Simulation summary

When amorphous H48B18N18C16 at 2.322 g/cm³ is calculated with r²SCAN with HSE06's shift (remark: a learned potential made the glass; this method failed a lab check: refractive index), the refractive index at 633 nm is 2.078. When amorphous B–N (52 at.% B and 48 at.% N, 2.474 g/cc) is calculated with r²SCAN with HSE06's shift (remark: a learned potential made the glass; this method failed a lab check: refractive index), the refractive index at 633 nm is 2.219. When amorphous Zn54Ge30Si10Ga6 oxide is calculated with r²SCAN with HSE06's shift (remark: a learned potential made the glass), the refractive index at 633 nm is 1.839. When amorphous B3H2 (1.435 g/cc) is calculated with r²SCAN with HSE06's shift (remark: a learned potential made the glass; this method failed a lab check: refractive index), the refractive index at 633 nm is 2.231.